At the rev-vdW-DF2 level, Nb3MoN4 (P-6m2, #187) shows a density of states N(E) averaged over approximately E_F ± 0.2 eV of 0.283 states/eV per atom.
According to r2SCAN, Co2AgGe4 (R-3m, #166) has a density of states N(E) averaged over approximately E_F ± 0.2 eV of 0.422 states/eV per atom, a polycrystalline shear modulus in the Voigt-Reuss-Hill approximation of 42.49 GPa, a Young's modulus (Voigt–Reuss–Hill average) of 113.4 GPa, an elastic stiffness c11 of 175.5 GPa, an elastic stiffness c12 of 94.42 GPa and an elastic stiffness c13 of 64.36 GPa.
According to PBEsol, Sc2AuAl3 (P3m1) has a density of states N(E) averaged over approximately E_F ± 0.2 eV of 0.616 states/eV per atom.
At the PBEsol level, NiZn7 (Fm-3m, #225) shows a density of states N(E) averaged over approximately E_F ± 0.2 eV of 0.256 states/eV per atom.
According to WC, B2 CoGa (ε_biax = +1.5% in the (111) plane, all other strains zero) has a density of states N(E) averaged over approximately E_F ± 0.2 eV of 0.743 states/eV per atom and a mean Fermi velocity ⟨v_F⟩ of 2.557 10⁵ m/s.
At the HSE06 level, Sn2Si2SbPAs2 (C2) shows a density of states N(E) averaged over approximately E_F ± 0.2 eV of 0.080 states/eV per atom.
At the HLE17 level, Pd2Fe3Co2 (Imm2) shows a density of states N(E) averaged over approximately E_F ± 0.2 eV of 0.754 states/eV per atom, a near-E_F spin polarization of -71.10 % and a maximum site-projected spin moment of 2.975 Bohr magnetons.
According to PBEsol, Ir5CuAl4 (P4/mmm, #123) (-0.5% (001) biaxial strain) has a density of states N(E) averaged over approximately E_F ± 0.2 eV of 0.289 states/eV per atom, an E(ε) − E(0) of 0.914 meV/atom and a mean in-plane stress σ_∥ (positive = tensile) of -2.040 GPa.
According to HSE06, MgCd3Se3Te (Pmm2, #25) has a density of states N(E) averaged over approximately E_F ± 0.2 eV of 0.034 states/eV per atom.
According to rSCAN, WTi2Al3 (Amm2, #38) has a density of states N(E) averaged over approximately E_F ± 0.2 eV of 0.633 states/eV per atom.
At the HSE06 level, Zr6AgAu (Pm-3, #200) (lattice fixed to that of Ti6AgAu) shows a density of states N(E) averaged over approximately E_F ± 0.2 eV of 0.649 states/eV per atom.
At the HSE06 level, TaRhCoZn (F-43m, #216) shows a density of states N(E) averaged over approximately E_F ± 0.2 eV of 0.266 states/eV per atom, a near-E_F spin polarization of 99.18 % and a maximum site-projected spin moment of 1.528 Bohr magnetons.
According to rev-vdW-DF2, VZr2S3Se3 (R3, #146) has a density of states N(E) averaged over approximately E_F ± 0.2 eV of 0.521 states/eV per atom, a near-E_F spin polarization of 87.87 % and a maximum site-projected spin moment of 1.111 Bohr magnetons.
According to LDA, CaIr2In2 (I4/mmm, #139) (starting from orthorhombic Fmmm) has a density of states N(E) averaged over approximately E_F ± 0.2 eV of 0.430 states/eV per atom.
According to PBEsol, Ni8Zn (I4/mmm, #139) (+2% axial strain in the [110] direction) has a density of states N(E) averaged over approximately E_F ± 0.2 eV of 1.566 states/eV per atom, a near-E_F spin polarization of -69.35 %, a maximum site-projected spin moment of 0.515 Bohr magnetons, an E(ε) − E(0) of 2.174 meV/atom and a uniaxial stress (tension positive) of 3.240 GPa.
According to r²SCAN-L, In2Te (P63/mmc, #194) has a density of states N(E) averaged over approximately E_F ± 0.2 eV of 0.248 states/eV per atom.
At the PBEsol level, NbIr (P4/mmm) (-1.6% biaxial strain in the (100) plane) shows a density of states N(E) averaged over approximately E_F ± 0.2 eV of 0.773 states/eV per atom, a mean Fermi velocity ⟨v_F⟩ of 6.400 10⁵ m/s and a mean in-plane stress σ_∥ (positive = tensile) of -9.217 GPa.
According to PBEsol, RhPtNiGa (F-43m) has a density of states N(E) averaged over approximately E_F ± 0.2 eV of 1.142 states/eV per atom, a mean Fermi velocity ⟨v_F⟩ of 1.943 10⁵ m/s, a near-E_F spin polarization of -63.15 %, a maximum site-projected spin moment of 0.568 Bohr magnetons, a magnetocrystalline anisotropy energy E_MCA (positive favors an easy axis) of 0.000 meV/atom and a MAE density (easy axis if positive) of 0.000 MJ/m³.
At the SOGGA level, Ir3GaC (Pm-3m, #221) shows a density of states N(E) averaged over approximately E_F ± 0.2 eV of 0.762 states/eV per atom, a polycrystalline shear modulus in the Voigt-Reuss-Hill approximation of 51.54 GPa, a Young's modulus (Voigt–Reuss–Hill average) of 146.1 GPa, an elastic stiffness c11 of 420.6 GPa, an elastic stiffness c12 of 232.7 GPa and an elastic stiffness c44 of 33.67 GPa.
At the r2SCAN level, Co3CuAl3 (R3m) shows a density of states N(E) averaged over approximately E_F ± 0.2 eV of 0.559 states/eV per atom, a near-E_F spin polarization of -46.51 % and a maximum site-projected spin moment of 1.998 Bohr magnetons.
At the HSE06 level, Ir4In3Pb3 (P2/m, #10) shows a density of states N(E) averaged over approximately E_F ± 0.2 eV of 0.316 states/eV per atom.
According to vdW-DF3-opt1, NiCo2Si2 (Pmma, #51) has a density of states N(E) averaged over approximately E_F ± 0.2 eV of 0.603 states/eV per atom.
According to WC, PbNiBiF (P4/nmm, #129) has a density of states N(E) averaged over approximately E_F ± 0.2 eV of 0.630 states/eV per atom.
According to PBEsol, TiCo2NiSi5 (P3m1) has a density of states N(E) averaged over approximately E_F ± 0.2 eV of 0.380 states/eV per atom.